silicon carbodiimide nitride (Si₂CN₄) in Aea2, substitutional As on the C site / HSE06 hybrid DFT (remark: a lower state may be missing; a charge may not be stable; the carriers may be the host's own; the host's gap may be too narrow; this method missed its lab check) / (0/+1) charge transition level above the VBM: 0.11 eV / (0/+1) charge transition level below the CBM: 5.70 eV
gas-phase reaction GaBr3(py) → GaBr3 + pyridine, py: pyridine / a collision-limit estimate on r2SCAN-D4//PBE0-D3(BJ) (remark: not checked against measurements) / log10 of an upper bound on the high-pressure rate constant in s⁻¹ at 200 °C: 2.9 / log10 of an upper bound on the high-pressure rate constant in s⁻¹ at 300 °C: 5.5 / log10 of an upper bound on the high-pressure rate constant in s⁻¹ at 400 °C: 7.3